Calculated properties

Calculations on hexagonal Sn₅GaMn₆Zr (#187) with r2SCAN yield a bulk modulus B_0 of 70 GPa.
With r2SCAN+rVV10, we obtain for triclinic NSe₂ (#1) a bulk modulus B_0 of 6 GPa.
Calculations on tetragonal IrCo₃La₂Si₄ (#115) with r2SCAN yield a bulk modulus B_0 of 125 GPa.
Calculations on monoclinic SrMgP₂O₇ (strontium magnesium diphosphate) (#14) with r2SCAN yield a bulk modulus B_0 of 68 GPa.
With r2SCAN, we obtain for TaNb2W2Mo4 (C2/m) a bulk modulus B_0 of 252 GPa.
With r2SCAN+rVV10, we obtain for rhombohedral GaBiO₃ (#148) a bulk modulus B_0 of 51 GPa.
Calculations on hexagonal AlGaBa (#187) with r2SCAN yield a bulk modulus B_0 of 40 GPa.
With r2SCAN, we obtain for orthorhombic HgMg₃O₄ (#65) a bulk modulus B_0 of 154 GPa.